Simulation summary

layer of N atoms adsorbed on the W(110) surface, N at a coverage of 10.5 × 10¹⁸ atoms m⁻² by rev-vdW-DF2 (remark: this method missed its lab check on pure metals) → per-N average adsorption energy relative to gaseous NH3 minus 3/2 gaseous H2, negative if exothermic -0.66 eV
atomic N overlayer on the Al-terminated (100) facet of NiAl, N at a coverage of 4.5 × 10¹⁸ atoms m⁻² by rev-vdW-DF2 (remark: this method missed its lab check on pure metals; the clean slab may be magnetic) → per-N average adsorption energy relative to gaseous NH3 minus 3/2 gaseous H2, negative if exothermic -0.54 eV